Computed values

compound & symmetry & system & method & calculated gap at face [eV] \\
\hline
monoclinic CuMg2O3 & C2/m & (201)-oriented surface, top layer O, then CuMg2O & DFT (r2SCAN) & 1.03 \\
monoclinic Cl2Ni3O10Se4 & C2/m & (11-1)-oriented surface, top layer Cl, then Ni & r2SCAN+U & 3.16 \\
rhombohedral AlLu3O6 & R-3 & (21-34)-oriented surface, top layer LuO, then LuO2 & DFT (r2SCAN) & 2.89 \\
α-BaZn2As2 & Pnma & (001) surface, ending in Ba over As & DFT (r2SCAN) & 0.54 \\
rhombohedral ordered In0.5Al0.5Sb & R3m & (11-20)-oriented surface, top layer InAlSb2, then InAlSb2 & r2SCAN+rVV10 & 0.75 \\
rhombohedral AgF10Sr4 & R-3m & (01-15)-oriented surface, top layer 5 F, then Sr4Ag & DFT (r2SCAN) & 0.15 \\
trigonal As2LaLi3 & P-3m1 & (01-11)-oriented surface, top layer half a layer of Li, then Li and As & DFT (r2SCAN) & 0.81 \\
tetragonal PuOF (plutonium(III) oxyfluoride) & P4/nmm & (101)-oriented surface, top layer OF, then Pu & DFT (r2SCAN) & 0.34 \\
tetragonal Ba2CaWO6 (barium calcium tungsten oxide) & I4/m & (110)-oriented surface, top layer half a layer of Ba, then O & DFT (r2SCAN) & 3.34 \\
La2MgO4 & Cmce & (111) surface, ending in O over La, La, O and O & DFT (r2SCAN) & 3.04 \\
CuVO4 & Imma & (001) surface, ending in 2 O over V & r2SCAN+rVV10 & 0.46 \\
pyrite-type ruthenium disulphide & - & (110)-oriented surface, top layer S, then Ru2S2 & DFT (r2SCAN) & 0.18 \\